TaCo₃ (space group I4/mmm) / r2SCAN / formation enthalpy: -0.03 eV atom⁻¹
MgIn2S4 (space group Fd-3m), no spin / r2SCAN / formation enthalpy: -1.05 eV atom⁻¹
Gd2Pt17 (space group R-3m) / PBE / formation enthalpy: -0.39 eV atom⁻¹
CsVF₄ (space group P4/mmm) / r²SCAN+U / formation enthalpy: -3.21 eV atom⁻¹